Computed values

amorphous InGaZnO4 (cooled at 270 K/ps), O atom (bonded to 1 In and 2 Ga at 1.78 to 2.05 Å), defect-free, quenched sample 8; r²SCAN (remark: such values missed their lab check; a learned potential made the glass; the sign means little, as η is near 1); C_Q(¹⁷O): -5.25 MHz; ηQ: 0.96
amorphous In-Ga-Zn oxide (In:Ga:Zn = 1:1:2), O atom (bonded to 2 In and 2 Zn; 3.11 Å from the defect) at interstitial H (charge +1; as a hydroxyl; nearest metals Zn at 2.5 Å, Zn at 2.6 Å, In at 2.8 Å, Zn at 2.8 Å and Zn at 2.9 Å); HSE06 on r2SCAN geometries (remark: such values missed their lab check; a learned potential made the glass); C_Q(¹⁷O): -2.46 MHz